Calculated properties

Q: What does DFT (PBEsol) give for In2GaSb3 [Imm2]?
A: The elastic-constant Debye temperature TD is 210.4 K.

Q: What does TM give for Mg₃Ba₃AsN₂H₃ [R3, rhombohedral]?
A: The conduction-band effective mass is 0.52 m0.

Task: estimate the vdW-DF-cx result for RhV [Cmmm, orthorhombic].
Answer: mean density of states in a window of roughly ±0.2 eV centred on EF 0.761 states/eV per atom and mean Fermi velocity ⟨vF⟩ 2.735 10⁵ m/s

Q: What does r2SCAN meta-GGA give for ZrKRb₂OF₅ [I4mm, tetragonal]?
A: The density is 3.572 g cm⁻³, the average nearest-neighbour interatomic distance is 2.284 Å, the cell length a is 6.440 Å, the c-axis length is 9.243 Å and the average of the 6 shortest interatomic distances from the K site is 2.536 Å.

Task: estimate the DFT (PBEsol) result for CuAu₂ [I4/mmm, tetragonal].
Answer: product of resistivity and electron mean free path in the ab plane 8.011 10⁻¹⁶ Ω m² and product of resistivity and electron mean free path along the c direction 8.698 10⁻¹⁶ Ω m²

Q: What does r2SCAN meta-GGA give for Hf₂GeN₄ [P-3m1, trigonal]?
A: The directional harmonic mean hole mass ⟨1/mh*⟩⁻¹ is 0.895 m0.

Task: estimate the rev-vdW-DF2 result for ordered GaP₀.₇₅Sb₀.₂₅ [I-42m, tetragonal].
Answer: theoretical direct gap Eg,dir 0.812 eV

Q: What does DFT (PBEsol) give for CoPd₇ [Fm-3m, cubic]?
A: The B0 is 204 GPa.

Task: estimate the r2SCAN meta-GGA result for Rb₂TeS₂ [Cmc2₁, orthorhombic] ((001) biaxial strain, ε = +1%).
Answer: longest Rb bond length in the first coordination shell 4.017 Å and strain perpendicular to the (001) plane -0.473 %

Task: estimate the DFT (PBEsol) result for NaK₂I₂Br [Immm, orthorhombic] (remark: doubtful: the cell and its end members may not have kept one structure).
Answer: mixing energy relative to K₂NaI₃ and K₂NaBr₃ in the Immm structure 6.720 meV atom⁻¹

Task: estimate the PET-OMat-S (machine-learned potential) result for Pt₈Co [I4/mmm, tetragonal].
Answer: average volume per atom 15.2 Å^3/atom

Task: estimate the r2SCAN+D3(BJ)-ATM result for YLa₂C₃O₉F₃ [Amm2, orthorhombic].
Answer: ε∞ (isotropic average) 3.104 and static refractive index n(0) averaged over directions 1.762

Task: estimate the PET-OMAD-S (machine-learned potential) result for AlCdAsTe [R3m, rhombohedral].
Answer: Voigt–Reuss–Hill shear modulus 22.73 GPa, E_VRH 59.47 GPa, C11 82.07 GPa, C12 33.30 GPa, C13 33.31 GPa and C33 103.7 GPa

Task: estimate the PET-OMAD-S (machine-learned potential) result for TaZrBa₂O₆ [Fm-3m, cubic].
Answer: Voigt–Reuss–Hill shear modulus 91.77 GPa, E_VRH 233.8 GPa, C11 345.8 GPa, C12 85.50 GPa, C44 72.41 GPa and VRH Poisson's ratio 0.274

Q: What does Stillinger-Weber (force field) give for Zn₄SSeTe₂ [R3m, rhombohedral]?
A: The lowest optical phonon frequency at Γ (imaginary shown as negative) is 48.80 cm^-1.

Q: What does DFT (PBEsol) give for Ir₂RhTa [P4/mmm, tetragonal]?
A: The lowest optical phonon frequency at Γ (imaginary shown as negative) is 128.2 cm^-1, the phonon-limited basal-plane resistivity at 300 K is 7.840 μΩ cm, the c-axis electron-phonon resistivity at 300 K is 8.490 μΩ cm, the EPC constant λ is 0.211 and the electronic mean free path at T = 300 K is 16.98 nm.

Q: What does HSE06+BSE give for Ca2AlTaO6 [Fm-3m]?
A: The binding energy of the first direct exciton is 0.639 eV and the 589 nm refractive index with excitonic contributions included is 2.133.

Task: estimate the PET-MAD-S 1.6 (machine-learned potential) result for CdZnS2 [P63mc].
Answer: isotropic average of the lattice thermal conductivity tensor at 300 K 8.449 W/m-K, in-plane (⊥ c) lattice thermal conductivity at 300 K 8.626 W/m-K, κph ∥ c at 300 K 8.097 W/m-K and directionally averaged lattice thermal conductivity at 300 K without isotope scattering 8.806 W/m-K

Q: What does DFT-LDA give for SrCO₃ [R3m, rhombohedral]?
A: The directional harmonic mean hole mass ⟨1/mh*⟩⁻¹ is 1.697 m0.

Q: What does MACE-MPA-0 (machine-learned potential) give for AlMn₄Nb [F-43m, cubic]?
A: The heat of formation is -0.27 eV/atom.

Q: What does MACE-MPA-0 (machine-learned potential) give for Tl₃YLa₂S₃TeSe₂ [P1, triclinic]?
A: The B0 is 33 GPa.

Task: estimate the HSE06 hybrid DFT result for NiV₃ [Pm-3n, cubic].
Answer: average volume per atom 12.3 Å^3/atom

Q: What does PBEsol+SOC give for AgPtSc₂ [P4/mmm, tetragonal]?
A: The mean Fermi velocity ⟨vF⟩ is 4.803 10⁵ m/s.

Q: What does r2SCAN meta-GGA give for BaCuSn3 [I4mm] (-0.5% biaxial strain in the (100) plane)?
A: The lowest optical phonon frequency at Γ (imaginary shown as negative) is 67.54 cm^-1.

Task: estimate the ωB97X result for Li₂TeIBr₅ [Cm, monoclinic] (-2% uniaxial strain parallel to [100]).
Answer: theoretical band-gap energy 6.70 eV

Task: estimate the OFR2 result for Mo₅Sc [Cmmm, orthorhombic].
Answer: mean density of states in a window of roughly ±0.2 eV centred on EF 0.586 states/eV per atom

Task: estimate the HSE06 hybrid DFT result for TaNdSbO [P4/nmm, tetragonal].
Answer: theoretical band-gap energy 0.00 eV

Q: What does rSCAN give for GaTa₄Ge [I422, tetragonal]?
A: The mean density of states in a window of roughly ±0.4 eV centred on EF is 0.535 states/eV per atom.

Task: estimate the r2SCAN meta-GGA result for RbBrF₂ [P6₃/mmc, hexagonal] (under +0.75% shear between [0001] and [1-100]).
Answer: strain energy -0.007 meV atom⁻¹ and τ_shear -0.010 GPa

Task: estimate the HSE06 hybrid DFT result for Mo₃V₅ [P4/mmm, tetragonal].
Answer: heat of formation -0.10 eV/atom

Task: estimate the DFT (PBEsol) result for Hf₂ZrCaO₇ [C2, monoclinic] (+2% biaxial strain in (001), no Poisson relaxation).
Answer: lowest optical phonon frequency at Γ (imaginary shown as negative) 64.94 cm^-1

Task: estimate the DFT (PBEsol) result for ZnLa₃N₃ [P4/mmm, tetragonal] (remark: without LO-TO splitting).
Answer: maximum zone-center phonon frequency (no LO-TO splitting) 563 cm^-1